First-principles data

r²SCAN run on tetragonal MoPtNi2 intermetallic (I4/mmm, #139), (1 0 0) facet, 3.7 Å film finished: average nearest-neighbor distance ⟨dNN⟩ = 2.464 Å, slab thickness d between the centres of the outermost atoms = 2.206 Å, shortest interatomic distance = 2.437 Å
HSE run on tetragonal ordered Cs0.5Rb0.5BrF (I4mm, #107), (1 0 0) facet, 8.3 Å film finished: average nearest-neighbor distance ⟨dNN⟩ = 2.502 Å, slab thickness d between the centres of the outermost atoms = 6.768 Å, shortest interatomic distance = 2.334 Å
GGA-PBEsol run on tetragonal Ba2Ag2CoO2Se2 (I4/mmm, #139), (1 0 0) facet, 8.1 Å film finished: average nearest-neighbor distance ⟨dNN⟩ = 2.354 Å, slab thickness d between the centres of the outermost atoms = 6.773 Å, shortest interatomic distance = 1.809 Å
r²SCAN run on tetragonal SrZnSb2 (strontium zinc antimonide) (I4/mmm, #139), (1 0 0) facet, 8.7 Å film finished: average nearest-neighbor distance ⟨dNN⟩ = 2.889 Å, slab thickness d between the centres of the outermost atoms = 7.624 Å, shortest interatomic distance = 2.584 Å